Computed values

Within MACE-MPA-0 (machine-learned potential), the Os-Ni-Ga compound OsNi12Ga3 [P4/mmm] is found to have a polycrystalline shear modulus in the Voigt-Reuss-Hill approximation of 84.45 GPa, a Young's modulus (Voigt–Reuss–Hill average) of 220.4 GPa, a c11 of 258.0 GPa, a c12 of 156.2 GPa, a c13 of 153.2 GPa and a c33 of 255.0 GPa.
Within MACE-MPA-0 (machine-learned potential), cesium rubidium copper arsenide (CsRbCu4As2) [Pmm2] is found to have a polycrystalline shear modulus in the Voigt-Reuss-Hill approximation of 15.69 GPa, a Young's modulus (Voigt–Reuss–Hill average) of 41.11 GPa, a polycrystalline Poisson's ratio ν (Hill average) of 0.310, a longitudinal sound velocity vl (polycrystalline) of 3.318 km s⁻¹, a speed of sound (shear waves, polycrystal) of 1.740 km s⁻¹ and a Debye temperature from elastic constants of 198.3 K.
Within PBEsol, Cd3S6Te2Zn5 [P3m1] is found to have a polycrystalline shear modulus in the Voigt-Reuss-Hill approximation of 23.30 GPa, a Young's modulus (Voigt–Reuss–Hill average) of 62.11 GPa, a c11 of 93.67 GPa, a c12 of 47.10 GPa and a c13 of 40.77 GPa.
the Ti-W-Al compound Ti2WAl2 [P4/mbm] was studied in PET-MAD-S 1.6 (machine-learned potential), where its polycrystalline shear modulus in the Voigt-Reuss-Hill approximation equals 78.30 GPa, its Young's modulus (Voigt–Reuss–Hill average) equals 198.9 GPa, its c11 equals 234.9 GPa, its c12 equals 120.0 GPa, its c13 equals 114.9 GPa and its c33 equals 158.4 GPa.